Simulation summary

## wurtzite AlN, vacancy–yttrium complex (VN–YAl), charge +2, spin 1/2, about Cs symmetry, nucleus: Al with 4 N at 1.82 to 2.22 Å, 3.82 Å from the atom with the most spin
HSE06 results
remark: the isotropic part lacks core polarization
isotropic ²⁷Al HFCC: -6.81 MHz
²⁷Al dipolar hyperfine coupling b (A∥ = a_iso + 2b): 1.60 MHz

## corundum (Al2O3), aluminum-site iridium (IrAl), charge +1, spin 1/2, about C3 symmetry, nucleus: Al with 6 O at 1.81 to 2.07 Å, 2.72 Å from the atom with the most spin
r2SCAN on HSE06 geometries results
remark: the isotropic part lacks core polarization
isotropic ²⁷Al HFCC: 5.66 MHz
²⁷Al dipolar hyperfine coupling b (A∥ = a_iso + 2b): 1.11 MHz